## Sn-doped Pd(111) (one substitutional dopant, site 2.3 Å below the surface)
BEEF-vdW on rescaled rev-vdW-DF2 geometries results
remark: the same calculation in rev-vdW-DF2 missed its lab check on pure metals
ΔE$_{sub}$ for host + α-Sn(s) → Sn-substituted host + Pd(s): -2.38 eV
solute segregation energy (zero at the corresponding site 4.5 Å deep, negative where this site is more stable): -0.12 eV

## one Ag atom filling a single Ir vacancy 2.3 Å beneath the Al/Ir-terminated (110) facet of IrAl
r²SCAN+rVV10 on rescaled rev-vdW-DF2 geometries results
remark: the same calculation in rev-vdW-DF2 missed its lab check on pure metals
ΔE$_{sub}$ (Ag from Ag(s), Ir to Ir(s)): 1.87 eV
solute segregation energy (zero at the corresponding site 4.4 Å deep, negative where this site is more stable): -0.63 eV

## substitutional Ag at the Ru site 4.3 Å below the Al-terminated RuAl(100) surface
r²SCAN+rVV10 on rescaled rev-vdW-DF2 geometries results
remark: the same calculation in rev-vdW-DF2 missed its lab check on pure metals
ΔE$_{sub}$ (Ag from Ag(s), Ru to Ru(s)): 0.53 eV

## one Sn atom filling a single Rh vacancy 4.3 Å beneath the Al/Rh-terminated (110) facet of RhAl
RPBE on rescaled rev-vdW-DF2 geometries results
remark: the same calculation in rev-vdW-DF2 missed its lab check on pure metals
ΔE$_{sub}$ for host + α-Sn(s) → Sn-substituted host + Rh(s): 4.42 eV

## Au on Ni's site in amorphous Zr61Ni39, mean over sites
PBEsol on r²SCAN geometries results
remark: not checked against measurements; a learned potential made the glass; only 2 sites gave a value
site-substitution energy against elemental bulk Au and Ni: -0.23 eV

## one Sn atom replacing one Al atom 1.1 Å under the Al-terminated (110) face of Al$_3$Ta
rev-vdW-DF2 results
remark: this method missed its lab check on pure metals
ΔE$_{sub}$ for host + α-Sn(s) → Sn-substituted host + Al(s): 0.68 eV
solute segregation energy (zero at the corresponding site 4.0 Å deep, negative where this site is more stable): -0.66 eV

## As in place of one Al atom 2.5 Å below the Al/Sc-terminated Al3Sc(111) surface
RPBE on rescaled rev-vdW-DF2 geometries results
remark: the same calculation in rev-vdW-DF2 missed its lab check on pure metals
energy change on replacing one aluminum atom with arsenic drawn from gaseous AsH$_3$ less 3/2 H$_2$, the removed atom going to solid aluminum: -0.58 eV
solute segregation energy (zero at the corresponding site 4.9 Å deep, negative where this site is more stable): -0.25 eV

## Mo substituting for one Ru atom at a depth of 2.2 Å in Ru/Si-terminated RuSi(110) (CsCl structure)
r²SCAN+rVV10 on rescaled rev-vdW-DF2 geometries results
remark: the same calculation in rev-vdW-DF2 missed its lab check on pure metals
ΔE$_{sub}$ (Mo from Mo(s), Ru to Ru(s)): 1.61 eV
solute segregation energy (zero at the corresponding site 4.2 Å deep, negative where this site is more stable): 0.32 eV

## Cl-doped Rh(110) (one substitutional dopant, site 1.2 Å below the surface), Cl shifts off the site during geometry optimization
r²SCAN+rVV10 on rescaled rev-vdW-DF2 geometries results
remark: the same calculation in rev-vdW-DF2 missed its lab check on pure metals
ΔE for host + HCl(g) → host with Cl replacing one Rh + ½ H$_2$(g) + Rh(s): -0.36 eV
solute segregation energy (zero at the corresponding site 5.2 Å deep, negative where this site is more stable): -3.83 eV

## substitutional W at the Pt site 4.0 Å below the Si-terminated PtSi(011) surface, unit cell with b < a < c
rev-vdW-DF2 results
remark: this method missed its lab check on pure metals
ΔE$_{sub}$ (W from W(s), Pt to Pt(s)): 1.48 eV

## one B atom filling a single Ti vacancy 3.8 Å beneath the Si/Ti-terminated (0001) facet of Ti$_5$Si$_3$, B shifts off the site during geometry optimization
rev-vdW-DF2 results
remark: this method missed its lab check on pure metals
energy change on replacing one titanium atom with boron drawn from gaseous BH$_3$ less 3/2 H$_2$, the removed atom going to solid titanium: 1.85 eV

## one F atom filling a single Mo vacancy 5.0 Å beneath the Si-terminated (112) facet of tetragonal-phase MoSi$_2$, F shifts off the site during geometry optimization
rev-vdW-DF2 results
remark: this method missed its lab check on pure metals
ΔE for host + HF(g) → host with F replacing one Mo + ½ H$_2$(g) + Mo(s): 4.13 eV

## Pt in place of one Al atom in the top plane of the Al/Co-terminated CoAl(110) surface
BEEF-vdW on rescaled rev-vdW-DF2 geometries results
remark: the same calculation in rev-vdW-DF2 missed its lab check on pure metals
ΔE$_{sub}$ (Pt from Pt(s), Al to Al(s)): 1.06 eV

## one Br atom filling a single Ni vacancy 2.1 Å beneath the Al/Ni-terminated (110) facet of NiAl
BEEF-vdW on rescaled rev-vdW-DF2 geometries results
remark: the same calculation in rev-vdW-DF2 missed its lab check on pure metals; metastable, as a structure with a displaced host atom lies over 1 eV lower
substitutional defect formation energy E$_f$ (Br source: gaseous HBr − ½ H$_2$, Ni sink: ferromagnetic solid Ni): 4.32 eV
solute segregation energy (zero at the corresponding site 4.2 Å deep, negative where this site is more stable): -0.79 eV

## substitutional Si on the Co site 1.9 Å beneath the Co/Si-terminated (110) surface of CoSi$_2$
BEEF-vdW on rescaled rev-vdW-DF2 geometries results
remark: the same calculation in rev-vdW-DF2 missed its lab check on pure metals; metastable, as a structure with a displaced host atom lies lower
energy to replace one cobalt atom with silicon, using solid silicon and ferromagnetic solid cobalt as reservoirs: 1.72 eV
solute segregation energy (zero at the corresponding site 3.8 Å deep, negative where this site is more stable): -0.15 eV

## substitutional Ir on the Ta site in amorphous Ta$_{36}$Si$_{14}$N$_{50}$, mean value over the sites sampled
RPBE on r²SCAN geometries results
remark: not checked against measurements; a learned potential made the glass; only 1 site gave a value
site-substitution energy against elemental bulk Ir and Ta: 1.53 eV

## substitutional Si on the Ni site 1.7 Å beneath the Ni/Si-terminated (111) surface of NiSi, unit cell with b < a < c
r²SCAN+rVV10 on rescaled rev-vdW-DF2 geometries results
remark: the same calculation in rev-vdW-DF2 missed its lab check on pure metals; metastable, as the impurity lies lower away from the site
energy to replace one nickel atom with silicon, using solid silicon and ferromagnetic solid nickel as reservoirs: 2.08 eV
solute segregation energy (zero at the corresponding site 4.0 Å deep, negative where this site is more stable): -0.44 eV

## Cu on Ta's site in amorphous Ta50C25N25, mean over sites
PBEsol on r²SCAN geometries results
remark: not checked against measurements; a learned potential made the glass
site-substitution energy against elemental bulk Cu and Ta: 2.07 eV

## Ru in place of one Rh atom 0.8 Å below the Si-terminated MnP-type RhSi(011) surface, axes b < a < c
rev-vdW-DF2 results
remark: this method missed its lab check on pure metals
ΔE$_{sub}$ (Ru from Ru(s), Rh to Rh(s)): 0.80 eV
solute segregation energy (zero at the corresponding site 3.3 Å deep, negative where this site is more stable): 0.19 eV

## Zn-doped W(110) (one substitutional dopant, site 2.2 Å below the surface)
RPBE on rescaled rev-vdW-DF2 geometries results
remark: the same calculation in rev-vdW-DF2 missed its lab check on pure metals
ΔE$_{sub}$ (Zn from Zn(s), W to W(s)): 1.26 eV
solute segregation energy (zero at the corresponding site 4.4 Å deep, negative where this site is more stable): 0.10 eV

## one Br solute atom at a top-plane substitutional site of the Ir(211) stepped surface, Br shifts off the site during geometry optimization
r²SCAN+rVV10 on rescaled rev-vdW-DF2 geometries results
remark: the same calculation in rev-vdW-DF2 missed its lab check on pure metals
ΔE for host + HBr(g) → host with Br replacing one Ir + ½ H$_2$(g) + Ir(s): -1.46 eV
solute segregation energy (zero at the corresponding site 4.6 Å deep, negative where this site is more stable): -6.73 eV

## one Ge atom replacing one Si atom 4.6 Å under the Si-terminated (111) face of NiSi$_2$
RPBE on rescaled rev-vdW-DF2 geometries results
remark: the same calculation in rev-vdW-DF2 missed its lab check on pure metals
ΔE$_{sub}$ (Ge from Ge(s), Si to Si(s)): 0.45 eV

## substitutional B at the Cu site 1.0 Å below the Al-terminated θ-CuAl$_2$(001) surface
r²SCAN+rVV10 on rescaled rev-vdW-DF2 geometries results
remark: the same calculation in rev-vdW-DF2 missed its lab check on pure metals
energy change on replacing one copper atom with boron drawn from gaseous BH$_3$ less 3/2 H$_2$, the removed atom going to solid copper: 0.02 eV
solute segregation energy (zero at the corresponding site 3.5 Å deep, negative where this site is more stable): -0.43 eV

## S in place of one Si atom 0.4 Å below the Si-terminated NbSi2(10-12) surface
r²SCAN+rVV10 on rescaled rev-vdW-DF2 geometries results
remark: the same calculation in rev-vdW-DF2 missed its lab check on pure metals
substitutional formation energy E$_f$ (μ_S from gaseous H$_2$S minus H$_2$, μ_Si from bulk solid Si): -1.39 eV
solute segregation energy (zero at the corresponding site 4.1 Å deep, negative where this site is more stable): -1.79 eV